Relaxed structures from a DFT study of EtOH adsorbed on bare monoclinic ZrO2(001)

They can include metastable forms and reference structures, such as a clean host or a free molecule. Learned potentials proposed many of the starting structures, and made any amorphous part.

A slab (C2H6O65Zr32), relaxed in r2SCAN+rVV10 with the first 24 atoms held:
105
Lattice="10.2553 0 0 0 10.4642 0 0 0 31" pbc="T T F"
O 4.068 3.734 5
O 9.196 3.734 5
O 4.068 8.966 5
O 9.196 8.966 5
O 1.314 1.067 5.239
O 6.441 1.067 5.239
O 1.314 6.299 5.239
O 6.441 6.299 5.239
Zr 2.827 5.001 5.897
Zr 7.954 5.001 5.897
Zr 2.827 10.233 5.897
Zr 7.954 10.233 5.897
Zr 0.121 2.426 6.085
Zr 5.249 2.426 6.085
Zr 0.121 7.658 6.085
Zr 5.249 7.658 6.085
O 1.55 3.726 6.686
O 6.678 3.726 6.686
O 1.55 8.959 6.686
O 6.678 8.959 6.686
O 3.697 1.302 6.989
O 8.825 1.302 6.989
O 3.697 6.534 6.989
O 8.825 6.534 6.989
O 3.952 3.988 7.614
O 9.081 3.992 7.614
O 3.954 9.223 7.606
O 9.084 9.222 7.607
O 0.931 1.581 7.972
O 6.054 1.587 7.974
O 0.931 6.813 7.969
O 6.06 6.814 7.968
Zr 2.489 2.839 8.508
Zr 7.618 2.84 8.505
Zr 2.493 8.07 8.5
Zr 7.623 8.069 8.5
Zr 4.81 0.234 8.809
Zr 9.936 0.234 8.812
Zr 4.816 5.464 8.809
Zr 9.939 5.469 8.813
O 1.23 4.185 9.34
O 6.362 4.182 9.343
O 1.226 9.408 9.344
O 6.369 9.428 9.323
O 3.26 1.318 9.74
O 8.396 1.33 9.735
O 3.272 6.556 9.73
O 8.403 6.563 9.731
O 8.74 3.901 10.25
O 3.62 9.123 10.222
O 8.753 9.131 10.233
O 3.611 3.883 10.251
O 5.656 6.271 10.637
O 0.522 1.049 10.65
O 5.637 1.033 10.661
O 0.535 6.288 10.651
Zr 2.081 4.992 11.171
Zr 7.205 4.999 11.173
Zr 2.097 10.24 11.15
Zr 7.203 10.218 11.159
Zr 4.387 2.383 11.503
Zr 9.517 2.396 11.481
Zr 4.389 7.618 11.467
Zr 9.545 7.645 11.479
O 0.81 3.665 12.016
O 5.941 3.658 12.017
O 5.973 8.846 11.971
O 0.833 8.921 12.04
O 2.902 1.244 12.388
O 8.027 1.256 12.37
O 2.942 6.46 12.371
O 8.086 6.485 12.361
O 3.211 9.164 12.924
O 8.323 9.171 12.94
O 3.187 3.921 12.98
O 8.307 3.942 12.991
O 0.163 1.534 13.317
O 5.297 1.523 13.342
O 5.346 6.726 13.284
O 0.234 6.79 13.333
Zr 6.809 8.008 13.85
Zr 1.637 2.802 13.889
Zr 6.727 2.833 13.9
Zr 1.608 8.162 13.92
Zr 4.032 0.185 14.122
Zr 9.101 0.277 14.069
Zr 4.053 5.466 14.066
Zr 9.223 5.463 14.068
O 0.309 9.432 14.742
O 5.676 9.399 14.684
O 0.471 4.18 14.753
O 5.538 4.19 14.76
O 2.809 1.53 14.989
O 7.896 1.55 15.004
O 7.973 6.703 14.978
O 2.875 6.77 15.012
H 3.337 8.267 15.712
O 2.999 9.209 15.662
H 1.771 10.44 16.712
C 2.441 9.619 16.948
H 1.859 8.775 17.326
H 4.094 0.419 17.485
C 3.549 10.027 17.884
H 4.252 9.21 18.052
H 3.123 10.317 18.846

A slab (C2H6O65Zr32), relaxed in r2SCAN+rVV10 with the first 24 atoms held:
105
Lattice="10.2553 0 0 0 10.4642 0 0 0 31" pbc="T T F"
O 4.068 3.734 5
O 9.196 3.734 5
O 4.068 8.966 5
O 9.196 8.966 5
O 1.314 1.067 5.239
O 6.441 1.067 5.239
O 1.314 6.299 5.239
O 6.441 6.299 5.239
Zr 2.827 5.001 5.897
Zr 7.954 5.001 5.897
Zr 2.827 10.233 5.897
Zr 7.954 10.233 5.897
Zr 0.121 2.426 6.085
Zr 5.249 2.426 6.085
Zr 0.121 7.658 6.085
Zr 5.249 7.658 6.085
O 1.55 3.726 6.686
O 6.678 3.726 6.686
O 1.55 8.959 6.686
O 6.678 8.959 6.686
O 3.697 1.302 6.989
O 8.825 1.302 6.989
O 3.697 6.534 6.989
O 8.825 6.534 6.989
O 3.952 3.988 7.614
O 9.081 3.992 7.614
O 3.953 9.223 7.607
O 9.083 9.222 7.608
O 0.931 1.581 7.972
O 6.055 1.587 7.974
O 0.93 6.814 7.969
O 6.06 6.814 7.967
Zr 2.489 2.84 8.508
Zr 7.617 2.841 8.505
Zr 2.491 8.07 8.501
Zr 7.622 8.07 8.501
Zr 4.809 0.235 8.81
Zr 9.936 0.235 8.813
Zr 4.816 5.465 8.808
Zr 9.938 5.47 8.813
O 1.229 4.185 9.34
O 6.361 4.182 9.343
O 1.224 9.408 9.345
O 6.367 9.427 9.325
O 3.259 1.319 9.74
O 8.396 1.331 9.734
O 3.273 6.557 9.729
O 8.402 6.564 9.731
O 3.611 3.884 10.25
O 8.739 3.903 10.25
O 3.618 9.125 10.225
O 8.752 9.133 10.235
O 5.657 6.274 10.636
O 5.638 1.035 10.66
O 0.521 1.05 10.65
O 0.535 6.291 10.651
Zr 2.081 4.994 11.17
Zr 7.204 5 11.174
Zr 2.094 10.24 11.153
Zr 7.202 10.22 11.16
Zr 4.386 2.383 11.502
Zr 9.516 2.398 11.48
Zr 4.391 7.62 11.467
Zr 9.546 7.646 11.481
O 0.808 3.669 12.015
O 5.939 3.659 12.018
O 0.833 8.921 12.043
O 5.969 8.852 11.976
O 2.903 1.243 12.388
O 8.027 1.259 12.369
O 2.943 6.462 12.367
O 8.087 6.485 12.362
O 3.208 9.164 12.933
O 8.32 9.173 12.942
O 3.185 3.921 12.976
O 8.305 3.943 12.991
O 0.164 1.538 13.314
O 5.297 1.52 13.343
O 5.349 6.727 13.282
O 0.233 6.791 13.336
Zr 1.633 2.809 13.889
Zr 6.728 2.83 13.9
Zr 6.803 8.014 13.854
Zr 1.614 8.156 13.926
Zr 4.027 0.19 14.126
Zr 9.105 0.277 14.067
Zr 4.057 5.464 14.061
Zr 9.218 5.467 14.068
O 0.311 9.436 14.742
O 5.663 9.396 14.693
O 0.464 4.184 14.754
O 5.542 4.188 14.76
O 2.805 1.538 14.987
O 7.898 1.547 15.004
O 7.972 6.711 14.98
O 2.874 6.759 15.004
O 2.986 9.22 15.689
H 3.353 8.299 15.766
H 1.777 0.025 16.714
C 2.43 9.661 16.971
H 0.84 8.216 17.074
H 3.268 10.033 17.565
C 1.702 8.537 17.66
H 2.353 7.679 17.835
H 1.339 8.892 18.627

A slab (C2H6O65Zr32), relaxed in r2SCAN+rVV10 with the first 24 atoms held:
105
Lattice="10.2553 0 0 0 10.4642 0 0 0 31" pbc="T T F"
O 4.068 3.734 5
O 9.196 3.734 5
O 4.068 8.966 5
O 9.196 8.966 5
O 1.314 1.067 5.239
O 6.441 1.067 5.239
O 1.314 6.299 5.239
O 6.441 6.299 5.239
Zr 2.827 5.001 5.897
Zr 7.954 5.001 5.897
Zr 2.827 10.233 5.897
Zr 7.954 10.233 5.897
Zr 0.121 2.426 6.085
Zr 5.249 2.426 6.085
Zr 0.121 7.658 6.085
Zr 5.249 7.658 6.085
O 1.55 3.726 6.686
O 6.678 3.726 6.686
O 1.55 8.959 6.686
O 6.678 8.959 6.686
O 3.697 1.302 6.989
O 8.825 1.302 6.989
O 3.697 6.534 6.989
O 8.825 6.534 6.989
O 3.952 3.991 7.617
O 9.083 3.992 7.609
O 3.957 9.224 7.593
O 9.087 9.22 7.602
O 0.932 1.579 7.973
O 6.051 1.591 7.978
O 0.931 6.808 7.964
O 6.053 6.818 7.985
Zr 2.489 2.839 8.51
Zr 7.622 2.837 8.498
Zr 2.501 8.061 8.486
Zr 7.632 8.064 8.502
Zr 4.808 0.23 8.808
Zr 9.937 0.229 8.811
Zr 4.815 5.459 8.822
Zr 9.938 5.469 8.814
O 1.229 4.181 9.347
O 6.367 4.184 9.344
O 1.226 9.395 9.339
O 6.377 9.43 9.315
O 3.257 1.317 9.746
O 8.393 1.325 9.724
O 8.395 6.549 9.738
O 3.268 6.55 9.728
O 3.613 3.878 10.249
O 8.741 3.894 10.238
O 3.632 9.118 10.181
O 8.764 9.125 10.223
O 0.542 6.299 10.641
O 0.518 1.045 10.654
O 5.623 1.016 10.671
O 5.636 6.242 10.687
Zr 2.094 10.212 11.135
Zr 7.212 10.218 11.147
Zr 2.092 5.011 11.165
Zr 7.207 4.984 11.167
Zr 4.374 2.371 11.509
Zr 9.514 2.395 11.473
Zr 4.393 7.655 11.471
Zr 9.58 7.658 11.497
O 5.947 3.624 12.004
O 0.77 3.726 12.029
O 6.007 8.829 11.97
O 0.84 8.923 12.053
O 2.852 1.247 12.401
O 8.028 1.256 12.351
O 2.955 6.482 12.365
O 8.04 6.518 12.378
O 3.229 9.178 12.82
O 3.171 3.926 12.944
O 8.357 9.153 12.903
O 8.302 3.941 12.979
O 0.152 1.568 13.322
O 0.234 6.781 13.329
O 5.254 1.516 13.363
O 5.297 6.828 13.384
Zr 6.918 7.901 13.791
Zr 6.736 2.774 13.877
Zr 1.576 2.883 13.886
Zr 9.181 0.204 14.049
Zr 1.74 8.105 13.978
Zr 3.833 0.271 14.11
Zr 4.055 5.427 14.062
Zr 9.248 5.452 14.063
O 5.581 4.148 14.73
O 0.292 9.354 14.721
O 5.895 9.553 14.739
O 0.382 4.176 14.813
O 7.797 1.331 14.982
O 2.752 1.675 14.989
O 2.721 6.509 14.974
O 7.987 6.7 14.989
H 6.467 10.289 15.036
O 3.025 9.25 15.348
C 3.181 9.11 16.761
H 3.282 8.041 16.974
H 4.125 9.592 17.045
H 1.916 0.31 17.271
H 1.088 9.213 17.272
C 2.022 9.718 17.52
H 2.197 9.625 18.594

A slab (C2H6O65Zr32), relaxed in r2SCAN+rVV10 with the first 24 atoms held:
105
Lattice="10.2553 0 0 0 10.4642 0 0 0 31" pbc="T T F"
O 4.068 3.734 5
O 9.196 3.734 5
O 4.068 8.966 5
O 9.196 8.966 5
O 1.314 1.067 5.239
O 6.441 1.067 5.239
O 1.314 6.299 5.239
O 6.441 6.299 5.239
Zr 2.827 5.001 5.897
Zr 7.954 5.001 5.897
Zr 2.827 10.233 5.897
Zr 7.954 10.233 5.897
Zr 0.121 2.426 6.085
Zr 5.249 2.426 6.085
Zr 0.121 7.658 6.085
Zr 5.249 7.658 6.085
O 1.55 3.726 6.686
O 6.678 3.726 6.686
O 1.55 8.959 6.686
O 6.678 8.959 6.686
O 3.697 1.302 6.989
O 8.825 1.302 6.989
O 3.697 6.534 6.989
O 8.825 6.534 6.989
O 3.956 3.981 7.602
O 9.076 3.998 7.62
O 3.961 9.226 7.58
O 9.08 9.217 7.624
O 0.931 1.572 7.983
O 6.056 1.587 7.971
O 0.932 6.804 7.969
O 6.067 6.806 7.952
Zr 2.493 2.835 8.502
Zr 7.619 2.835 8.509
Zr 2.509 8.055 8.477
Zr 7.618 8.066 8.513
Zr 4.805 0.235 8.805
Zr 9.945 0.221 8.829
Zr 4.836 5.447 8.797
Zr 9.922 5.482 8.819
O 1.212 4.181 9.341
O 6.382 9.445 9.323
O 6.356 4.15 9.371
O 1.207 9.358 9.366
O 3.249 1.313 9.742
O 8.396 1.32 9.744
O 3.298 6.545 9.7
O 8.397 6.557 9.727
O 3.638 9.123 10.137
O 3.591 3.867 10.222
O 8.73 3.892 10.259
O 8.768 9.141 10.278
O 5.709 6.289 10.581
O 0.504 1.013 10.686
O 5.63 1.055 10.662
O 0.538 6.312 10.684
Zr 2.065 4.962 11.135
Zr 7.216 5.019 11.187
Zr 2.097 10.178 11.151
Zr 7.222 10.265 11.16
Zr 4.459 7.658 11.387
Zr 4.334 2.359 11.519
Zr 9.508 2.387 11.493
Zr 9.6 7.702 11.542
O 6.056 8.836 11.927
O 0.765 3.683 12.018
O 5.787 3.805 12.074
O 0.881 8.931 12.168
O 2.964 6.478 12.296
O 2.85 1.173 12.393
O 7.926 1.362 12.383
O 8.137 6.525 12.36
O 3.396 9.06 12.746
O 3.133 3.883 12.911
O 8.239 3.997 12.971
O 8.32 9.26 13.043
O 5.392 6.732 13.209
O 5.194 1.55 13.341
O 0.096 1.554 13.376
O 0.243 6.858 13.459
Zr 6.677 2.823 13.849
Zr 2.043 7.737 13.766
Zr 1.547 2.868 13.932
Zr 4.269 5.27 13.937
Zr 6.753 8.083 13.864
Zr 3.869 0.174 14.125
Zr 9.146 5.521 14.087
Zr 8.946 0.416 14.198
O 5.53 9.435 14.657
O 0.335 4.215 14.774
O 5.619 4.157 14.859
O 2.988 6.397 14.915
O 2.762 1.67 14.977
O 7.875 6.75 14.982
O 2.277 9.386 15.031
O 7.731 1.648 15.072
H 1.485 9.811 15.41
O 9.875 9.993 15.695
H 9.282 7.628 16.823
H 0.798 7.825 16.839
C 9.936 9.662 17.079
C 10.112 8.171 17.276
H 0.515 10.215 17.527
H 9.017 10.009 17.561
H 10.143 7.935 18.342

A slab (C2H6O65Zr32), relaxed in r2SCAN+rVV10 with the first 24 atoms held:
105
Lattice="10.2553 0 0 0 10.4642 0 0 0 31" pbc="T T F"
O 4.068 3.734 5
O 9.196 3.734 5
O 4.068 8.966 5
O 9.196 8.966 5
O 1.314 1.067 5.239
O 6.441 1.067 5.239
O 1.314 6.299 5.239
O 6.441 6.299 5.239
Zr 2.827 5.001 5.897
Zr 7.954 5.001 5.897
Zr 2.827 10.233 5.897
Zr 7.954 10.233 5.897
Zr 0.121 2.426 6.085
Zr 5.249 2.426 6.085
Zr 0.121 7.658 6.085
Zr 5.249 7.658 6.085
O 1.55 3.726 6.686
O 6.678 3.726 6.686
O 1.55 8.959 6.686
O 6.678 8.959 6.686
O 3.697 1.302 6.989
O 8.825 1.302 6.989
O 3.697 6.534 6.989
O 8.825 6.534 6.989
O 3.949 3.998 7.62
O 9.083 3.98 7.603
O 3.954 9.218 7.62
O 9.089 9.226 7.581
O 0.929 1.587 7.972
O 6.058 1.572 7.984
O 0.94 6.806 7.952
O 6.059 6.804 7.97
Zr 2.491 2.834 8.509
Zr 7.622 2.835 8.503
Zr 2.492 8.065 8.51
Zr 7.637 8.055 8.477
Zr 4.817 0.219 8.828
Zr 9.933 0.235 8.806
Zr 9.964 5.447 8.797
Zr 4.795 5.481 8.82
O 6.341 4.181 9.342
O 1.255 9.444 9.321
O 1.23 4.15 9.37
O 6.336 9.36 9.365
O 3.268 1.319 9.744
O 8.376 1.312 9.742
O 8.424 6.543 9.701
O 3.268 6.554 9.727
O 8.766 9.122 10.138
O 8.72 3.866 10.223
O 3.604 3.889 10.259
O 3.643 9.137 10.267
O 0.579 6.286 10.583
O 5.63 1.012 10.688
O 0.502 1.053 10.664
O 5.665 6.309 10.687
Zr 7.193 4.961 11.136
Zr 2.09 5.019 11.186
Zr 7.226 10.179 11.151
Zr 2.097 10.261 11.156
Zr 9.586 7.657 11.388
Zr 4.38 2.387 11.494
Zr 9.464 2.358 11.519
Zr 4.471 7.704 11.54
O 0.923 8.836 11.922
O 5.895 3.678 12.019
O 0.661 3.804 12.073
O 6.01 8.928 12.165
O 8.091 6.478 12.298
O 7.98 1.173 12.394
O 2.798 1.361 12.383
O 3.008 6.526 12.362
O 8.522 9.061 12.75
O 8.263 3.884 12.912
O 3.114 3.998 12.97
O 3.186 9.264 13.007
O 0.267 6.735 13.213
O 0.067 1.552 13.343
O 5.227 1.547 13.386
O 5.371 6.86 13.461
Zr 7.17 7.74 13.768
Zr 1.551 2.826 13.851
Zr 6.678 2.867 13.932
Zr 9.396 5.272 13.938
Zr 1.634 8.084 13.857
Zr 9.002 0.174 14.125
Zr 4.021 5.522 14.087
Zr 3.811 0.412 14.186
O 0.414 9.439 14.652
O 5.466 4.216 14.773
O 0.495 4.162 14.86
O 8.114 6.396 14.914
O 7.891 1.666 14.977
O 2.767 6.767 14.985
O 7.415 9.379 15.045
O 2.608 1.654 15.069
H 6.644 9.801 15.46
O 4.667 9.841 15.626
H 4.715 8.075 16.669
H 2.428 9.022 16.906
C 4.58 9.146 16.862
C 3.246 9.393 17.53
H 5.401 9.479 17.507
H 3.092 10.459 17.7
H 3.196 8.872 18.487
